Computed values

Formula  Symmetry  Case  Theory  Remark  Result
monoclinic CdZn₅S₅Se  Cm  neutral vacant Zn site (Va_Zn) (site 1 of 5), 36-atom cell  r2SCAN  -  calculated largest energy gap near the Fermi level 2.152 eV; calculated HOMO-LUMO gap 0.000 eV
KHClI  Pm  Ba substituting for K, 1 in 8  r2SCAN  -  a-axis lattice constant 4.825 Å; cell length b 4.710 Å; unit cell dimension c 6.657 Å; average bond length at the dopant site (6 nearest neighbors) 3.465 Å; relative change in volume per atom 0.360 %
rhombohedral V₂ZnN  R-3m  -  PET-OMat-S (machine-learned potential)  without LO-TO splitting  ω_max(Γ) 612 1/cm
ZrMoWO8  Cc  -  B3PW91  doubtful: it includes the strain energy of another functional's geometry  formation energy referenced to the C2/c phases of ZrMo₂O₈ and ZrW₂O₈ 0.197 meV/atom
tetragonal IrAl₅  I4/mcm  neutral vacant Ir site (Va_Ir), 48-atom cell, Al-rich  PET-OMAD-S (machine-learned potential)  -  energy of formation 1.63 eV
cubic PtPS  P2₁3  Br replacing S (Br_S), 1 in 16  MN12-L  -  N(E) within ~0.4 eV of E_F 0.434 states/eV per atom
La₂AuCu  -  (110) slab, about 8 Å thick (on the ordered crystal's own axes), with Hg for the outermost Au  N12-SX  doubtful: this k-mesh is coarse for a metal  workfunction 2.83 eV
monoclinic Li₂Ba₂ZrS₅  C2/m  (0 1 0) surface, 8.0 Å film  rVV10  -  ionization potential 4.99 eV
BaCoSi₂  -  (100) slab, about 10 Å thick (on the ordered crystal's own axes), with Sr for the outermost Ba  PBEsol  -  workfunction 3.55 eV
Ta2WMoS8  P3m1  Sb substituting for Ta (site 1 of 2), 1 in 6  HSE06  -  N(E) within ~0.4 eV of E_F 0.249 states/eV per atom
monoclinic FrAsH  C2/m  (0 1 0) surface, 5.7 Å film  HSEsol  -  ionization potential 2.02 eV
triclinic YMnGeO₅  P-1  Sb replacing Ge (Sb_Ge), 1 in 4  r2SCAN  -  calculated largest energy gap near the Fermi level 0.889 eV; calculated HOMO-LUMO gap 0.889 eV